{"formula": "amorphous oxide with a metal composition of In:Ga:Zn = 1:2:1", "case": "O atom (bonded to 1 In, 2 Ga and 1 Zn; 2.98 Å from the defect) at interstitial H (charge +1; as a hydroxyl; nearest metals Ga at 2.4 Å, Ga at 2.5 Å, Zn at 2.9 Å, In at 3.1 Å and Ga at 3.2 Å)", "xc": "LAK on r2SCAN geometries", "remark": "such values missed their lab check; a learned potential made the glass; the sign means little, as η is near 1", "¹⁷O QCC (C_Q) [MHz]": -1.22}